First-principles data

Within DFT (r2SCAN), tetragonal ZrFeRhSi2 in I-4m2 is found to have an enthalpy of formation of -0.76 eV atom⁻¹.

Ba2In7Al in P-4m2 was studied in DFT (r2SCAN), where its enthalpy of formation equals -0.47 eV atom⁻¹.